Simulation summary

crystal & space group & system & functional & remark & log₁₀ c_v for 50% Ar trapping at 100 °C (c_v in vacancies per host atom) & log₁₀ c_v for 50% Ar trapping at 400 °C (c_v in vacancies per host atom) & log₁₀ c_v for 50% Ar trapping at 800 °C (c_v in vacancies per host atom) \\
\hline
AlSc & Pm3̄m, #221 & V_Sc–Ar complex & PBEsol on rescaled r2SCAN geometries & not checked against measurements & -47.9 & -26.7 & -16.9 \\
RhSi & Pnma, #62 & V_Rh–Ar complex & RPBE on rescaled r2SCAN geometries & not checked against measurements; the small cell strains the interstitial, raising its energy & -47.4 & -26.5 & -16.7 \\
Mo₃Si & Pm3̄n, #223 & V_Mo–Ar complex & RPBE on rescaled r2SCAN geometries & not checked against measurements; the small cell strains the interstitial, raising its energy & -89.6 & -49.8 & -31.4 \\
AlCo & Pm3̄m, #221 & V_Co–Ar complex & r2SCAN meta-GGA & not checked against measurements; run without spin, though r2SCAN would give the crystal moments; the small cell strains the interstitial, raising its energy & -71.5 & -39.6 & -24.8 \\
TiSi2 & Cmcm & Ar trapped at a vacancy of Ti & r2SCAN meta-GGA & not checked against measurements; the lowest interstitial has a host atom off its site, which may take a high barrier to reach; the small cell strains the interstitial, raising its energy & -56.2 & -31.1 & -19.5 \\